| compound | symmetry | method | result |
|---|---|---|---|
| TaZrMnO6 | P42nm | HSE | sizes of the largest moments within atomic spheres (Mn) 3.39 μB |
| K3Ta2MoO9 | C2/m | HSE | sizes of the largest moments within atomic spheres (Mo) 0.47 μB |
| CrCs2H4F10 | P21/c | HSE | sizes of the largest moments within atomic spheres (Cr) 1.63 μB |
| RbAgRu2O8 | C2/m | HSE | sizes of the largest moments within atomic spheres (Ru) 0.39 μB; sizes of the largest moments within atomic spheres (O) 0.12 μB |